DFT results

* Sc5In3 (space group P63/mcm): r2SCAN meta-GGA (remark: doubtful: it includes the strain energy of another functional's geometry) heat of formation -0.5 eV per atom
* In3S4 (space group Cmmm): DFT-LDA heat of formation -0.8 eV per atom
* Ca2PbO3 (space group P-3m1): HSE06 hybrid DFT heat of formation -2.3 eV per atom
* Cr3Ge (space group P63/mmc): RPA@PBEsol (remark: doubtful: it includes the strain energy of another functional's geometry) heat of formation 0.0 eV per atom
* Sr2TiBiS6 (space group R-3): DFT (PBEsol) heat of formation -1.2 eV per atom
* Co2NiAl (space group P4/mmm): DFT (PBEsol) heat of formation -0.3 eV per atom
* NbNiNO (space group P4/nmm): HSE06 hybrid DFT heat of formation -0.7 eV per atom
* ordered Ba0.5Sr0.5AgP0.5Sb0.5 (space group Imm2): DFT (PBEsol) heat of formation -0.7 eV per atom
* YOs2Ge2 (space group I4/mmm): MACE-MPA-0 (machine-learned potential) heat of formation -0.4 eV per atom
* Pb4CaO5 (space group I4/m): DFT (PBEsol) heat of formation -1.5 eV per atom
* CrMg3 (space group I4/mmm): PET-OMat-S (machine-learned potential) heat of formation 0.3 eV per atom
* ordered Nb2In0.5Al0.5C (space group P-6m2): HSE06 hybrid DFT (remark: doubtful: it includes the strain energy of another functional's geometry) heat of formation -0.6 eV per atom
* VRuPdSi3 (space group Pmm2): OFR2 (remark: doubtful: it includes the strain energy of another functional's geometry) heat of formation -0.3 eV per atom
* TiWO5 (space group Amm2): LAK (remark: doubtful: it includes the strain energy of another functional's geometry) heat of formation -2.7 eV per atom
* Ba2Au3Se2Te2 (space group I4/mmm): HSE06 hybrid DFT (remark: doubtful: it includes the strain energy of another functional's geometry) heat of formation -0.8 eV per atom
* CsYCl2Br2 (space group R3m): r2SCAN meta-GGA heat of formation -2.3 eV per atom